Computed values

vdW-DF-C09 gives La2GeCl2 (R-3m) (remark: doubtful: the gap is so narrow that the bands may be inverted) an electron effective mass of 0.27 m0.